Simulation summary

- unsupported (-111) nanosheet comprising 5 cationic layers of m-ZrO$_2$ (P21/c), H$_2$O adsorbed on both faces, 1 per 44 Å² on each: r²SCAN+rVV10 (remark: not checked against measurements) surface stress along the 6.76 Å cell edge (tensile positive) 3.06 N/m, surface stress perpendicular to the 6.76 Å cell edge (tensile positive) 2.53 N/m, shear surface stress along the 6.76 Å cell edge (absolute value) 0.50 N/m